DFT results

| Crystal | Symmetry | System | Theory | Remark | Result | experiment |
|---|---|---|---|---|---|---|
| rhombohedral Ca3NTe | R-3m | Se(Te), 1 in every 7 substituted | DFT-r2SCAN | - | lattice parameter along the a axis 6.862 Å; length of lattice vector c 8.398 Å; average of the 12 shortest interatomic distances from the doping site 3.412 Å; volumetric strain based on volume per atom -0.411 % | - |
| (010) orthorhombic SrAu2SiSe4 surface | I222 | 19.3-Å-thick slab | vdW-DF2 | doubtful: it includes the strain energy of another functional's geometry | γ_surf 0.40 J m⁻² | - |
| (110) orthorhombic YPtGa4 surface | Cmcm | 4.1-Å-thick slab | PET-MAD-S 1.6 (machine-learned potential) | - | γ_surf 1.19 J m⁻² | - |
| cubic PbSe2 (lead diselenide) | Pa-3 | (110) surface plane, 10.1-Å-thick slab | TM | doubtful: it includes the strain energy of another functional's geometry | γ_surf 0.32 J m⁻² | - |
| (101) tetragonal Hf5MoRu4 surface | P4/mmm | 6.3-Å-thick slab | DFT-PBEsol | - | work function 3.85 eV | - |
| tetragonal SrVNiAs2 | I-4m2 | Zn(Ni), 1 in every 5 substituted | PET-OMat-S (machine-learned potential) | - | substitution energy E_sub 0.73 eV | - |
| (010) monoclinic RbCl2F surface | Cm | 11.5-Å-thick slab | DFT-r2SCAN | - | ionization potential 6.38 eV | - |
| stannite-type Cu2ZnSiTe4 | - | - | r2SCAN0 | - | calculated largest gap near E_F 1.852 eV; calculated energy gap between occupied and unoccupied states 1.852 eV | band gap 1.47 eV (stannite, 300 K, direct) |
| (100) orthorhombic Rb2PdSe2 surface | Immm | 3.8-Å-thick slab | DFT (LDA) | - | work function 3.35 eV | - |
| Ti3Ru | Immm | (010) surface, 13.3 Å film | DFT-HSE06 | - | work function 4.60 eV | - |
| Hf2C | Fd-3m | (001) surface, 13.8 Å film | DFT-r2SCAN | - | γ_surf 2.03 J m⁻² | - |
| tetragonal Mg4GaSn3 | P4/mmm | V(Sn)^0 (site 1 of 2), 32-atom simulation cell | DFT-r2SCAN | doubtful | average DOS within approximately ±0.4 eV of the Fermi level 0.399 states/eV per atom | - |
| La2CrIr3P4 | P-4m2 | neutral La vacancy, 30-atom cell | DFT-PBEsol | not the ground state | average DOS within approximately ±0.4 eV of the Fermi level 0.481 states/eV per atom; DOS spin polarization near E_F -7.76 %; maximum spin magnetic moment on a single atom 2.117 μB | - |
| orthorhombic NbReS2Te2 | Imm2 | - | PET-MAD-S 1.6 (machine-learned potential) | without LO-TO splitting | highest phonon wavenumber at q = 0 (without LO–TO splitting) 389 cm-1 | - |
| rhombohedral CdHg3Se3Te | R3m | Zn(Hg), 1 in every 12 substituted | DFT-PBEsol | - | calculated energy gap between occupied and unoccupied states 0.000 eV | - |
| orthorhombic Ga2Al3As4Sb | Imm2 | H(i)^0, 30 atoms per supercell, pure elements as reference | DFT-HSE06 | doubtful: it includes the strain energy of another functional's geometry | E_f 2.16 eV | - |